niobium(IV) selenide (P6<sub>3</sub>/mmc, no. 194) by r²SCAN+D3(BJ) => lattice parameter a 3.470 Å, c 24.97 Å; vs expt.: a = 3.44, c = 25.24 Å (4H, phase reported at Nb excess x 0.05-0.17)
Sr<sub>2</sub>Cu<sub>4</sub>GeAs<sub>3</sub> (P-4m2, no. 115), neutral Ge-on-As antisite (Ge<sub>As</sub>) (5-fold site), 30-atom cell, from the pure elements by HSE06 (remark: doubtful: it includes the strain energy of another functional's geometry) => energy of formation 1.16 eV
Ag<sub>4</sub>Zn<sub>5</sub>Al(110) slab (P4/mmm, no. 123), 5.9 Å film by LDA (remark: doubtful) => mean density of states in a window of roughly ±0.2 eV centred on E<sub>F</sub> 0.351 states/eV per atom
ordered Mg<sub>0.25</sub>Hg<sub>0.75</sub>S (P-43m, no. 215), In atom occupying a Mg lattice site (In<sub>Mg</sub>), 1 in 4 by PBEsol => substitution energy E<sub>sub</sub> 1.80 eV